| Formula | Symmetry | System | experiment | Method | Result |
|---|---|---|---|---|---|
| BiSb3Te6 | P21/m | - | - | r2SCAN+rVV10 | total magnetic moment per atom 0.00 μ_B/atom |
| rhombohedral Sr3PbO4 | R3m | - | - | r²SCAN | ΔHf -2.54 eV per atom |
| delafossite CuInO2 | R-3m | carriers: holes | - | PBEsol, with the gap widened to HSE06's | electronic part of the relative permittivity after widening the bandgap to that of HSE06 4.8; ε_static (Eg widened to the HSE06 value) 8.1 |
| Sr3HgHf2Zr2O12 | R-3 | - | - | r²SCAN | mean atomic volume 13.6 Å³/atom |
| monoclinic Ga2Se3 | C2/m | - | Ga2Se3 (phase not stated): formation enthalpy = -406 kJ/mol, or -0.841 eV/atom (298 K, emf cell) | r2SCANh | ΔHf -0.58 eV per atom |
| trigonal Ni2Ga2Al | P-3m1 | - | - | r²SCAN | ΔHf -0.51 eV per atom |
| monoclinic Si3As4 | C2/m | - | - | r²SCAN | G 17 GPa; modulus of elasticity in tension 38 GPa |
| orthorhombic MnNi2Ge3 (121) | Pnma | - | - | r²SCAN | surface energy per unit area 1.30 J/m^2 |